| formula | space group | system | theory | remark | result |
|---|---|---|---|---|---|
| ordered Hf0.5Zr0.5O2 | P2_1 | Ta_Hf, an ordered alloy, in the growth that favours it most, with chemical potentials relative to the elements of -0.09 eV for Ta and -2.83 eV for Hf | r2SCAN with HSE06 band edges | not checked against measurements | formation energy at the VBM for charge state -4 20.90 eV |
| 5-fold site on the FeF3(01-12) surface | - | reaction Fe* + F* + CH4(g) → Fe(CH3)* + HF(g) at a top Fe atom (originally bonded to 5 F), 1.33 nm² cell | r2SCAN+rVV10 | not checked against measurements; its electronic state is in doubt | ligand uptake energy (negative = exothermic) 1.48 eV |
| baddeleyite-type HfO2 | - | Sc_Hf–Li_i center, charge +1, spin 1/2, about C1 symmetry, nucleus: Hf with 7 O at 2.04 to 2.21 Å, 2.21 Å from the atom with the most spin | DFT-HSE06 | - | Voronoi spin population of the atom -0.011 electrons; p-projected spin magnetization within the atom's PAW sphere -0.001 electrons; d-orbital spin population in the atom's PAW sphere -0.012 electrons |
| bulk ZnSe (F-43m) in which Al substitutes for 6.25% of the Zn (N_Al = 1.4×10²¹ cm⁻³) | - | periodic array of neutral dopants, at the undoped r2SCAN lattice, no spin-orbit coupling | TASK on r2SCAN geometries | the same calculation in HSE06 missed its lab check | optical bandgap increase with E_F raised rigidly in the undoped host bands to give the same electron count 1.339 eV; optical mass m_opt of the unperturbed host bands filled to the same electron concentration 0.431 m_0; unscreened plasma energy of the undoped host in the rigid-band approximation at the same electron concentration 2.10 eV |
| monoclinic ZrO2 | - | Al_Zr–N_O center, charge -1, spin 1/2, on the O site with 3 Zr at a mean 2.09 Å, about C1 symmetry, nucleus: Zr with 6 O at 2.04 to 2.29 Å and 1 N at 2.20 Å, 2.2 Å from the atom with the most spin | r2SCAN on HSE06 geometries | this charge is never the stable one; the isotropic part is numerically unsure by about 3 MHz; the isotropic part lacks core polarization; in a test radical the isotropic part was over 25% off the all-electron value | a_iso(⁹¹Zr) 17.4 MHz |
| C | Fd-3m | N on C's site next to S on C's site, in its lowest form at each charge | DFT-HSE06 | - | lowest eigenvalue of the elastic dipole tensor in charge state +2, with the Fermi level at the VBM (positive for lattice expansion) 19.3 eV; intermediate principal value of the elastic dipole tensor (positive = expansive) for charge state +2, Fermi level at the VBM 19.3 eV; largest principal value of the elastic dipole tensor in charge state +2 with the Fermi level at the VBM (positive for lattice expansion) 37.3 eV |
| Al | Fm-3m | Ti_Al-O_i pair, 108-site supercell | PBEsol on rescaled r2SCAN geometries | not checked against measurements; the interaction reaches far, so further shells and periodic images may matter | binding energy of the lowest-energy configuration found (positive = attractive) 0.093 eV |
| hexagonal BN | - | N_B–V_B center, at the measured lattice, charge 0, Cs symmetry, local vibrational mode: the only one, mainly a stretch of N-N | DFT-r2SCAN | may lie within the host's longitudinal optical band | Δω_harm (¹⁴N → ¹⁵N at the defect N) -20.2 cm-1; harmonic isotopic shift on substituting ¹⁵N for ¹⁴N at a site 1.24 Å from the defect's N -14.5 cm-1 |
| wurtzite AlN | P63mc | Si on Al's site next to Zr on Al's site, in its lowest form at each charge | DD-r2SCAN | not checked against measurements | algebraically smallest eigenvalue of P_ij, the elastic dipole tensor, in the 0 charge state (positive if the crystal expands) 4.2 eV; second-largest principal component of the elastic dipole tensor for charge state 0 (positive if the defect expands the lattice) 11.3 eV; P_1 in the 0 charge state (elastic dipole principal values ordered P_1 ≥ P_2 ≥ P_3, positive for dilatation of the crystal) 15.6 eV |
| wet-etch step in which H3PO4 in water breaks the Si-N bond of the SiBN cluster model SiF3-NHBH2 | - | 3 further explicit waters, etchant at 1 mol/L, associative path | ωB97M-V/C-PCM//B3LYP-D4 | this method missed its lab check | ΔG(separated reactants → reactant complex) at 25 °C 32.3 kJ mol⁻¹; G_rel of the 1st TS (forming Si–O bond, 25 °C, zero at separated reactants) 35.3 kJ mol⁻¹; G(first intermediate, adduct) − G(separated reactants) at 25 °C 13.8 kJ mol⁻¹; ΔG of TS2 vs. separated reactants (H transfer, 25 °C) 71.3 kJ mol⁻¹; G(INT2, adduct) − G(separated reactants) at 25 °C 34.9 kJ mol⁻¹; Gibbs free energy of the product complex relative to the separated reactants at 25 °C -18.0 kJ mol⁻¹ |
| perovskite CaTiO3 with 1 K on the Ca site and 1 Ta on the Ti site in 8 formula units | - | one quasi-random cell, stress-free, space group P1, pseudocubic axes a ≤ b ≤ c, single domain at 0 K and fixed strain | DFT-PBEsol | the same calculation in r2SCAN+rVV10 missed its lab check; the perovskite cell's tilts and polarity may come from its cation order; the cell is polar, so this may be a frozen ferroelectric's response; r2SCAN+rVV10 overestimates undoped CaTiO3's permittivity | ΔD/(ε_0 ΔE) along a between E = ±1 MV/cm 176; induced polarization along the a axis at 1 MV/cm for the stiffer field polarity 11.66 μC/cm2; energy storage density at 1 MV/cm along the a axis, in the stiffer sense 4.77 J/cm³; polarization change ΔP along a under 1 MV/cm applied in the dielectrically softer sense 19.27 μC/cm2; volumetric energy density on charging to 1 MV cm⁻¹ in the dielectrically softer sense along a 7.08 J/cm³ |
| hexafluorobutadiene adsorbed on bare β-Si3N4(0001) | - | coverage 0.67 per nm², intact | r2SCAN+rVV10 | not checked against measurements; the surface is metastable, as it has a lower form; at best metastable, as a reacted form is lower in r2SCAN+rVV10 | binding energy to the surface (negative if bound) -3.08 eV |
| amorphous mixed oxide of indium, gallium and zinc in the atomic proportions 1:4:1 | - | O atom (bonded to 3 Ga; 3.65 Å from the defect) at interstitial H (charge +1; as a hydroxyl; nearest metals Zn at 2.5 Å, Ga at 2.5 Å, Ga at 2.6 Å, Zn at 2.6 Å and Ga at 2.7 Å) | DFT-r2SCAN | not checked against measurements; a learned potential made the glass; without the cell's charged background, about 0.2 eV higher per unit of positive charge; with the core hole its sign may differ | initial-state contribution to the O 1s binding energy shift from the average over O atoms in the defect-free film -0.28 eV; change in the atom's initial-state O 1s binding energy on introducing the defect -0.04 eV |
| Co(0001) with no preadsorbed species | - | band of the antisymmetric Mo-Cl stretch of Cl bonded to Co and Mo (one mode per cell) at the reacting site after the step MoOCl4 → MoOCl3* + Cl*, 0.8 nm² cell | rev-vdW-DF2 | such values missed their lab check in r2SCAN+rVV10; the product may have lower forms | harmonic frequency 332 cm-1 |
| α-cristobalite SiO2(101) with 2.4 OSiMe3 and 2.4 OH per nm² | - | band of the Si-O stretch of O bonded to Hf and Si (mixed with the Hf-O stretch of O bonded to Hf and Si; one mode per cell) at the reacting site after the step O-H* + HfCl4 → O-HfCl3* + HCl, 1.6 nm² cell | DFT-PBEsol | such values missed their lab check in r2SCAN+rVV10; one of several forms of this termination; the product may have lower forms | harmonic frequency 961 cm-1 |
| intermediate in the gas-phase ligand-exchange reaction ZrCl4 + BBr3 → ZrBrCl3 + BBr2Cl | - | singlet, with both the old and the new bonds | ωB97M-V//ωB97X-D3(BJ) | not checked against measurements | H_rel (298 K, separated reactants as zero) -25.0 kJ mol⁻¹ |
| MgO | Fm-3m | Sc_Mg–H_i center, charge 0, atom: Sc with 1 H at 1.72 Å and 6 O at 2.17 to 2.19 Å, part of the defect | HSE06 ΔSCF on r2SCAN geometries | such values missed their lab check, which had only other elements | Sc 2p core-level shift with respect to Sc_Mg in the +1 charge state -1.64 eV |
| Si vacancy near the interface of nitrided SiO2 on the polar faces of 4H-SiC | - | 1.3 Å into the 4H-SiC from interface 2, the C face, (000-1), of 4H-SiC against nitrided SiO2, at a site bonded to 2 C + 2 N | DFT-HSE06 | one site in one model; the defect moves or rebonds away from this site; includes a wider rearrangement of the stack; not converged with the cell's size; this method missed its lab check; includes rebonding | ΔQ = (Σ m_i ΔR_i²)^½ between charge states +2 and 0 13.8 amu^½ Å |
| gas-phase reaction of PtCl2(CO)2 with Cl2 giving the oxidative-addition product PtCl4(CO)2 | - | - | PW6B95-D3(BJ)//ωB97X-D3(BJ) | the same calculation in ωB97M-V missed its lab check on activation energies; spin-contaminated | activation enthalpy ΔH‡ at 298 K for the singlet pathway from isolated reactants 199.8 kJ mol⁻¹ |
| zinc-blende Ge0.5Si0.5 | - | Au_i, ordered model, charge +1 | DFT-HSE06 | rough, as an atom is too loosely held to be harmonic | smallest eigenvalue of the on-site force-constant matrix of Au 1.3 eV/Å²; on-site force constant of Au along the intermediate principal axis 10.6 eV/Å²; Au self-force constant along the stiffest principal axis 10.6 eV/Å² |
| the reaction Ti(N(CH3)2)3Cp(g) + SiH3CH3(g) → TiSi(s) + 3 CH3NCH2(g) + 5/2 C2H4(g) + CH4(g) | - | - | RPBE//rev-vdW-DF2 | this method missed its lab check, putting depositions too far uphill | E_elec(products) − E_elec(reactants) 2.38 eV; Gibbs reaction energy at 200 °C, all gases at 1 bar each -1.13 eV; Gibbs reaction energy at 300 °C, all gases at 1 bar each -1.83 eV; Gibbs reaction energy at 400 °C, all gases at 1 bar each -2.51 eV |
| amorphous InGaZnO4 cooled from the melt at 3 K/ps | - | O atom (bonded to 2 In, 1 Ga and 1 Zn; to 1 In, 1 Ga and 1 Zn without the defect; 3.33 Å from the defect) at interstitial H (charge -1; as a hydroxyl; nearest metals Ga at 2.4 Å, Zn at 2.4 Å, In at 2.5 Å, In at 2.8 Å and Ga at 3.3 Å) | HSE06 on r2SCAN geometries | such values missed their lab check; a learned potential made the glass; it may ionize in a larger cell; metals trap two of the electrons, and in HSE06 such forms are almost never as stable as charge +1; includes a lasting rearrangement of the glass | nuclear quadrupole coupling constant C_Q of ¹⁷O -2.48 MHz |
| dissociation of adsorbed N2H4 into adsorbed NH2NH and H on C2H5-precovered Ru(10-15) (5.9 C2H5 per nm²) | - | 1.35 nm² cell | rev-vdW-DF2 | not checked against measurements; the layer rearranges into a lower form than its reference; the layer rearranges into a higher form than its reference, and a lower one may exist; the layer has a lower arrangement that the search missed; the search may have missed a lower arrangement of the layer | energy of reaction with all species adsorbed separately -0.64 eV |
| amorphous mixed oxide of indium, gallium and zinc in the atomic proportions 2:3:1 | - | O atom (bonded to 1 In and 2 Ga; 3.88 Å from the defect) at an O vacancy with one H 2.6 Å away (charge -1; as H on metal; the missing O was bonded to 3 In; the metals nearest to the vacant site are In at 1.5 Å, In at 2.0 Å, In at 2.3 Å, Ga at 3.1 Å and Zn at 3.2 Å) | DFT-r2SCAN | such values missed their lab check; a learned potential made the glass; metals trap two of the electrons, and in HSE06 such forms are almost never as stable as charge +1 | nuclear quadrupole coupling constant C_Q of ¹⁷O -5.58 MHz; electric-field-gradient (EFG) asymmetry η 0.84 |